Formula, System, Theory, Remark, Result
"H-covered Si(110) surface, apart from the reacting sites", "reaction PH3(g) → PH2* + H* (dissociative adsorption; PH2 goes to the Si atom and H to the Ge atom) at two bonded surface atoms (bare Si and bare Ge), lateral cell area of 1.25 nm²", transition-state theory on RPBE//r2SCAN+rVV10, r2SCAN+rVV10 missed its lab check on barriers, "log10 r (r in s⁻¹ per free site), from the gas phase at 1 Torr and 400 °C -0.3; log10 r (r in s⁻¹ per free site), from the gas phase at 1 Torr and 600 °C 0.3; log10 r (r in s⁻¹ per free site), from the gas phase at 1 Torr and 800 °C 0.7; log10 r (r in s⁻¹ per free site), from the gas phase at 1 Torr and 1000 °C 1.0; log10 k (s⁻¹) for barrier crossing from the adsorbed state, 400 °C 8.0; log10 k (s⁻¹) for barrier crossing from the adsorbed state, 600 °C 9.1"
α-cristobalite SiO2(101) with a single-silanol density of 4.9 × 10^14 cm⁻², "etch step (*NH)3SiF + H2O(g) → (*NH)2SiF(OH) + *NH2 (H2O breaking the Si-N back bond; NH in place of three of the site's O neighbours), A = 1.63 nm² per surface cell", transition-state theory on rev-vdW-DF2//r2SCAN+rVV10, r2SCAN+rVV10 missed its lab check on barriers, "log10 r (r in s⁻¹ per free site) from the gas phase at 1 Torr, 25 °C -11.2; log10 r (r in s⁻¹ per free site) from the gas phase at 1 Torr, 250 °C -5.7; log10 r (r in s⁻¹ per free site) from the gas phase at 1 Torr, 600 °C -2.7; log10 k (k in s⁻¹) at 25 °C, starting from the adsorbed state -10.7; log10 k (k in s⁻¹) at 250 °C, starting from the adsorbed state -1.0; log10 k (k in s⁻¹) at 600 °C, starting from the adsorbed state 4.2"